DFT results

## sapphire (alumina), (F_O + Ca_Al) complex, q = +2, S = 1, approximate C1 symmetry
DD-PBE0 on HSE06 geometries results
net spin on all the Al atoms: -0.03 electrons
net spin on all the Ca atoms: 0.03 electrons
net spin on all the F atoms: 0.00 electrons
net spin on all the O atoms: 2.01 electrons